According to PBE0-D3(BJ), the gas-phase reaction GaH2(vinyl) → GaH + C2H4 (remark: not checked against measurements) has a reaction enthalpy at 298 K of 64.1 kJ/mol and a reaction entropy at 298 K and 1 bar of 122 J/(mol K).

According to rev-vdW-DF2, the ε-TaN(10-11) surface reaction Ta(CH3)3(NH2)Cl2(ad) + H(ad) → Ta(CH3)2(NH2)Cl2(ad) + CH4(ad) (N termination) (remark: the barrier may be far too high, as the path may not begin at the reactant's lowest pose; the path may not begin at the reactant's pose) has a Ta-C distance in the transition state (breaking bond) of 2.39 Å, a C-H distance in the transition state (forming bond) of 1.65 Å, a magnitude of the transition state's imaginary frequency (rigid slab) of 323 cm-1, a net Bader charge on the adsorbate in the transition state of -0.65 e and a zero-point correction to the forward barrier of -0.06 eV.

At the PBE0-D3(BJ)//ωB97X-D3(BJ) level, the gas-phase formation of SiCl4 and AlHCl2 from SiHCl3 and AlCl3 via ligand exchange (remark: not checked against measurements) shows an activation enthalpy at 298 K (from separated reactants, singlet path) of 70.5 kJ/mol.

At the r2SCAN ΔSCF on HSE06 geometries level, an O atom (bonded to 2 Ga at 1.94 to 2.15 Å, 1 Zn at 1.98 Å and 1 In at 2.21 Å; 2.3 Å from the defect's centre; 4.7 Å into the amorphous InGa3Zn2O8 from the interface) at an O vacancy (charge +2; 4.1 Å into the amorphous InGa3Zn2O8 from the interface) in a stack of amorphous HfO2 film on amorphous InGa3Zn2O8 (remark: atoms' shifts narrowly missed their lab check; one small model of the interface; includes a wider rearrangement of the stack; atoms move off their sites) shows a core-level O 1s binding-energy shift (relative to the mean line inside the amorphous InGa3Zn2O8 without the defect) of 1.25 eV.

At the PBE0-D3(BJ)/SMD//B3LYP-D4 level, Ge–H bond rupture by H2O attack on the Ge model cluster GeH(GeH3)2–H in liquid water (1 further explicit water, in pure water, direct path with no adduct) (remark: this method missed its lab check; ωB97M-V's barriers for Ge and SiGe are far above those from measured etch rates) shows a Gibbs energy barrier at 25 °C (largest rise from the reactants or any minimum reached first) of 205.3 kJ/mol and a log10 of the Eyring rate per bond in s⁻¹ (25 °C, in pure water) of -23.2.

According to HSE, the V_O–V_O pair in HfSiO4 (space group I4_1/amd) (charge -1, spin 1/2, about C1 symmetry, nucleus: Si with 3 O at 1.68 to 1.70 Å, 2.75 Å from the atom with the most spin) (remark: this charge is never the stable one; the isotropic part lacks core polarization) has a principal ²⁹Si hyperfine value (smallest in size) of -2.16 MHz, a principal ²⁹Si hyperfine value (middle in size) of 2.70 MHz and a principal ²⁹Si hyperfine value (largest in size) of -18.6 MHz.

According to r2SCAN+rVV10, Hf(NMe2)4 adsorbed on amorphous Si2N2O with 1.7 NH2, 3.4 OH and 3.4 NH per nm² (molecular adsorption, coverage 0.85 nm⁻²) (remark: one small patch, and a learned potential made the glass; the surface is metastable, as it has a lower form) has a shortest bond from adsorbate Hf to surface O of 2.69 Å, a shortest hydrogen bond (O-H···N, from the surface's H to the acceptor) of 1.66 Å, a largest change in Hf-N bond length on adsorption of 0.062 Å and a largest change in C-N bond length on adsorption of 0.016 Å.

At the ωB97X-D3(BJ) level, gaseous Ir(Me-amd)(C2H4)⁺ (doublet, cation of: (N,N'-dimethylacetamidinato)(ethylene)iridium) shows a zero-point energy of 5.088 eV.

At the HSE06-D3(BJ) level, the band of the bend of NH bonded to three Al (the 2nd highest in wavenumber of 3 such; one mode per cell) at the reacting site after the step N-H* + HfCl4 → N-HfCl3* + HCl on AlN(10-10) with all Al on-top sites singly occupied by NH2 and all N on-top sites by H (simulation cell of 0.9 nm²) (remark: the product may have lower forms) shows a harmonic wavenumber of 1019 cm-1.

At the RPBE on rescaled r2SCAN geometries level, a freestanding (100) thin film (t = 0.72 nm) of NiAl (space group Pm-3m) (5 atomic layers, Al-terminated on both sides, ordered Cl adlayer of 6.1 atoms/nm² on the top surface, T = 300 K, transport along [010]) (remark: not checked against measurements) shows a ballistic conductance per width of 7.54 G₀/nm, a ballistic conductance per cross-sectional area of 0.802 ×10¹⁵ S/m², a ratio to the bulk's ballistic conductance per area of 0.831 and a ratio to the bulk's conductivity (at the same constant relaxation time) of 0.837.

At the HSE06-D3(BJ)//r2SCAN+rVV10 level, the etch step (*O)2SiF2 + HF(g) + HF(g) → (*O)SiF3 + *OH + HF(g) (HF breaking the Si-O back bond, with a second HF as the proton's relay) on hydroxylated α-quartz SiO2(0001) surface with a geminal silanol density of 9.7 OH/nm² (cell area 1.44 nm²) (remark: not checked against measurements; a better way to the gas may need less) shows a desorption energy of the gaseous product of 0.32 eV.

According to rev-vdW-DF2, oxygen incorporated at one lattice site of the silicon plane that terminates the (112) surface of tetragonal WSi2 (relaxed O position: off-site) (remark: this method missed its lab check on pure metals) has a substitution energy (O taken from gaseous H2O minus H2, Si returned to solid Si) of -0.07 eV and a segregation energy (from the like site 4.4 Å deep, negative if this site is favored) of -3.37 eV.